First-principles data

| Formula | Symmetry | System | Theory | Result |
|---|---|---|---|---|
| Ga2AsBi | P-4m2 | at 2 GPa | PBEsol | mean density of states in a window of roughly ±0.2 eV centred on EF 0.401 states/eV per atom; mean magnitude of the group velocity on the Fermi surface 10.36 10⁵ m/s |
| SnPtSe4 | P3m1 | - | PBE+rVV10L | mean density of states in a window of roughly ±0.2 eV centred on EF 0.142 states/eV per atom |
| WNbMo2 | P2/m | - | LDA | mean density of states in a window of roughly ±0.2 eV centred on EF 0.458 states/eV per atom; mean magnitude of the group velocity on the Fermi surface 7.385 10⁵ m/s |
| HfZrN2 | P-6m2 | +0.8% biaxial strain in the (0001) plane | PBE | mean density of states in a window of roughly ±0.2 eV centred on EF 0.262 states/eV per atom; E(ε) − E(0) 2.577 meV/atom; average in-plane normal stress (+ tensile, − compressive) 4.624 GPa |